At the r²SCAN molecular dynamics level, the recoil ejection of I from the surface of initially bare Cu(111), then modified (added I: 1.5 per nm²) (kick along the outward normal to the I atom, which has 3 I-Cu bonds to the surface and is outermost, 0.66 nm² cell at 0 K) (remark: not checked against measurements) shows an estimated outward kinetic energy E_k retained by the iodine atom after ejection by a recoil of 3.231 eV of 0.16 eV and an estimated outward kinetic energy E_k retained by the iodine atom after ejection by a recoil of 4.349 eV of 1.31 eV.